Calculated properties

According to r2SCAN+U, SrCo(PO4)2 [P-1] has a formation energy of -2.3 eV per atom.
According to DFT (r2SCAN), HfTiZn [P4/nmm, #129] has a formation energy of -0.2 eV per atom.
According to r2SCAN+rVV10, rocksalt lutetium monotelluride has a formation energy of -1.3 eV per atom.
At the DFT (r2SCAN) level, Ba2Ga2Ge2P [C2/m, #12] shows a formation energy of -0.6 eV per atom.
At the DFT (r2SCAN) level, Sr2AgAu7 [P-4m2, #115] shows a formation energy of -0.5 eV per atom.
According to DFT (r2SCAN), Na3Sc3TeS8 [R-3m, #166] has a formation energy of -1.6 eV per atom.
At the r2SCAN+rVV10 level, LiBrO4·3H2O [P63mc, #186] shows a formation energy of -0.8 eV per atom.
According to r2SCAN+rVV10, SrAg2SbCl8 [P2/m, #10] has a formation energy of -1.3 eV per atom.
According to r2SCAN+rVV10, C14H24N6Rb2 [P-1, #2] has a formation energy of -0.1 eV per atom.
According to r2SCAN+U, NpCm2O6 [P-3m1, #164] has a formation energy of -3.4 eV per atom.
At the r2SCAN+U level, NiPtHfO6 [P42nm, #102] shows a formation energy of -1.7 eV per atom.
At the r2SCAN+rVV10 level, Tl5CeSe4 [C2/m, #12] shows a formation energy of -0.9 eV per atom.
At the DFT (r2SCAN) level, Ba3Bi2InO9 [P-3m1] shows a formation energy of -2.1 eV per atom.
At the DFT (r2SCAN) level, YCu8Ga4 [I4/mmm, #139] shows a formation energy of -0.2 eV per atom.
At the DFT (r2SCAN) level, NbZn2Al [P4/mmm, #123] shows a formation energy of -0.3 eV per atom.
At the DFT (r2SCAN) level, Pd3AgAu12 [P4/mmm, #123] shows a formation energy of -0.1 eV per atom.